crystal, symmetry, functional, remark, formation energy [eV/atom]
MoAl₅, R-3c, GGA-PBEsol, -, -0.24
ordered TiFeRhGa₀.₅Al₀.₅, P-4m2, LDA, doubtful: it includes the strain energy of another functional's geometry, -0.78
Ti₉Zn₃CN₂, P-3m1, optPBE-vdW, doubtful: it includes the strain energy of another functional's geometry, -0.80
Ti₂FeCo, P4/mmm, MACE-MPA-0 (machine-learned potential), -, -0.41
NiIr₂Cu₂₁, P2/m, HSE06, -, 0.07
ordered Cr₂Al₀.₅Ga₀.₅, P4/nmm, GGA-PBEsol, -, -0.09
CuHg2AlSe4, Cm, PET-OMAD-S (machine-learned potential), -, -0.36
Mn₂Rh₃Sb, P-3m1, r²SCAN, -, -0.54